DFT results

LAK predicts that a neutral vacancy on the O sublattice (site 6 of 8) in HfZrGe2O8 (#6) (24-atom cell, from the pure elements) (remark: doubtful: it includes the strain energy of another functional's geometry) has a defect formation energy of 5.06 eV.

TPSS gives a neutral vacancy on the In sublattice in In2SbBi (#122) (32-atom cell, from the pure elements) (remark: doubtful: it includes the strain energy of another functional's geometry) a defect formation energy of 1.31 eV.

r2SCAN+SOC gives neutral antisite Pt on the Sn sublattice (next to 4 S and 2 Se) in SnPtS3Se (#12) (48-atom cell, from the pure elements) (remark: doubtful: it includes the strain energy of another functional's geometry) a defect formation energy of -0.05 eV.

r2SCAN meta-GGA predicts that a neutral Cu vacancy (10-fold site) in La2Cu6P3 (P31m) (33-atom cell, from the pure elements) has a defect formation energy of 0.49 eV.

r2SCAN+SOC gives a neutral vacancy on the Pt sublattice in MoRhPt (#107) (27-atom cell, from the pure elements) (remark: doubtful: it includes the strain energy of another functional's geometry) a defect formation energy of 2.62 eV.

optB88-vdW gives a neutral vacancy on the Cu sublattice (site 6 of 8) in RuCu8Al3 (#156) (36-atom cell, from the pure elements) (remark: doubtful: it includes the strain energy of another functional's geometry) a defect formation energy of 0.20 eV.

HSE06+D3(BJ) gives a neutral vacancy on the S sublattice (site 1 of 3) in Zr2TiS6 (#164) (36-atom cell, from the pure elements) (remark: doubtful: it includes the strain energy of another functional's geometry) a defect formation energy of 2.52 eV.

DFT (PBEsol) gives a neutral vacancy on the N sublattice (site 1 of 2) in ZrNb4VN6 (#146) (48-atom cell, from the pure elements) a defect formation energy of 2.97 eV.

PET-MAD-S 1.6 (machine-learned potential) gives a neutral vacancy on the Nb sublattice (next to 1 Ga, 2 Nb and 3 Sn) in Nb10Ga3Sn3 (#1) (32-atom cell, from the pure elements) a defect formation energy of 1.97 eV.

r2SCAN meta-GGA gives a neutral vacancy on the W sublattice (site 3 of 3) in Ta3W2Mo (#65) (36-atom cell, from the pure elements) a defect formation energy of 3.32 eV.

SevenNet-l3i5 (machine-learned potential) gives neutral interstitial O in Pb6Cd2SeTe7 (#6) (32-atom cell, from the pure elements) a defect formation energy of -0.81 eV.

DFT-LDA gives a neutral P vacancy (site 2 of 3) in Ga7P3As3Sb (Cm) (42-atom cell, from the pure elements) (remark: doubtful: it includes the strain energy of another functional's geometry) a defect formation energy of 3.43 eV.

vdW-DF2 gives a neutral vacancy on the Zn sublattice (site 2 of 2) in BeZn3S2Se2 (#35) (32-atom cell, from the pure elements) a defect formation energy of 3.26 eV.

r2SCAN+D4 predicts that a neutral Ga vacancy (next to 2 P and 2 Sb) in Ga2Al2P3Sb (Amm2) (32-atom cell, from the pure elements) (remark: doubtful: it includes the strain energy of another functional's geometry) has a defect formation energy of 2.44 eV.

HSE06 hybrid DFT gives a neutral vacancy on the B sublattice in MgB2C2 (#58) (60-atom cell, from the pure elements) a defect formation energy of 5.32 eV.

r2SCAN meta-GGA predicts that a neutral vacancy on the O sublattice (site 1 of 3) in Sr2MnWO6 (#14) (40-atom cell, from the pure elements) (remark: not the ground state) has a defect formation energy of 5.84 eV.

r2SCAN meta-GGA predicts that neutral antisite P on the N sublattice (site 1 of 3) in In6N3PAs2 (#8) (36-atom cell, from the pure elements) has a defect formation energy of -0.88 eV.

r2SCAN+D3(BJ)-ATM gives a neutral vacancy on the Al sublattice in In3Al2N5 (#119) (50-atom cell, from the pure elements) a defect formation energy of 9.14 eV.

DFT (PBEsol) predicts that neutral antisite Sn on the S sublattice (site 4 of 4) in TiSnPt2S8 (#10) (24-atom cell, from the pure elements) (remark: doubtful: it includes the strain energy of another functional's geometry) has a defect formation energy of 0.93 eV.

DFT (PBEsol) gives a neutral As vacancy (site 2 of 5) in InAl5As5Sb (Cm) (36-atom cell, from the pure elements) (remark: doubtful) a defect formation energy of 3.09 eV.

DFT (PBEsol) gives a neutral vacancy on the O sublattice (next to 4 Zn) in MgZn5O6 (#3) (24-atom cell, from the pure elements) (remark: doubtful: it relaxed to a cell whose proportions differ from the given one's by over 8%) a defect formation energy of 3.87 eV.

DFT (PBEsol) predicts that a neutral vacancy on the Ag sublattice in YAgS2 (#12) (32-atom cell, from the pure elements) has a defect formation energy of 0.95 eV.

PET-OMat-S (machine-learned potential) gives a neutral vacancy on the Ca sublattice in Ca2LaAlN (#123) (30-atom cell, from the pure elements) a defect formation energy of 2.00 eV.

r2SCAN+SOC gives a neutral vacancy on the Ag sublattice in ScPdAuAg (#119) (32-atom cell, from the pure elements) (remark: doubtful: it includes the strain energy of another functional's geometry) a defect formation energy of 0.91 eV.